Calculated properties

Calculations on gaseous Li(guan) (guan: N,N'-diisopropyl-2-dimethylamidoguanidinato) with PBE0-D3(BJ) yield a min. d(Li-N) (central atom–ligand) of 1.874 angstrom, a longest Li–N distance from central atom to ligand of 1.878 angstrom, a q$_{IAO}$ of the central Li of 0.84 e and a Bader partial charge on the Li centre of 0.90 e.